Formula & Space group & Case & Method & Remark & ΔH_f [eV/atom] & measured \\
\hline
zirconium carbide & P6_3mc, hexagonal & - & MACE-MPA-0 (machine-learned potential) & - & -0.4 & ZrC (NaCl type, Fm-3m): formation enthalpy = -44 kcal/mol (298 K) \\
GeNbCSn & P3m1, trigonal & - & r2SCAN+rVV10 & doubtful: it includes the strain energy of another functional's geometry & 0.6 & - \\
LaYAl2O6 & R-3, rhombohedral & periodic 2/2 multilayer & SevenNet-0 (machine-learned potential) & - & -3.3 & - \\
Cd3HgSe2Te2 & P3m1 & - & DFT (PBE) & doubtful: it includes the strain energy of another functional's geometry & -0.4 & - \\
KLaBi & Imm2, orthorhombic & - & DFT (PBE) & doubtful: it includes the strain energy of another functional's geometry & -0.4 & - \\
ZrNiGe half-Heusler & - & - & DFT (PBEsol) & - & -0.8 & - \\
MgVAsP & P-3m1, trigonal & periodic 4/4 multilayer & DFT (PBE) & - & -0.4 & - \\
SnSSe & C2/m, monoclinic & - & PBE+D3(BJ) & - & -0.4 & - \\
Ir4NiCu3 & P2, monoclinic & - & MACE-MPA-0 (machine-learned potential) & - & 0.1 & - \\
Sc2Nb2AuAg & Cm, monoclinic & - & DFT (PBEsol) & doubtful: it includes the strain energy of another functional's geometry & -0.1 & - \\
CuRuRhNiAl4 & Pmm2 & 1 + 1 superlattice & r2SCAN meta-GGA & - & -0.7 & - \\
CoCuAs2P2 & P-1, triclinic & periodic 2/2 multilayer & SCAN & doubtful: it includes the strain energy of another functional's geometry & -0.2 & - \\
Hf2CN & P-6m2, hexagonal & - & PET-MAD-S 1.6 (machine-learned potential) & - & -1.4 & - \\
AgAlSeS & P-4, tetragonal & periodic 2/2 multilayer & DFT (PBEsol) & - & -0.7 & - \\
niobium arsenide & I4_1md, tetragonal & - & DFT (PBE) & doubtful: it includes the strain energy of another functional's geometry & -0.7 & - \\
Pd2GeSi & Pmn21 & - & r2SCAN meta-GGA & doubtful: it includes the strain energy of another functional's geometry & -0.5 & - \\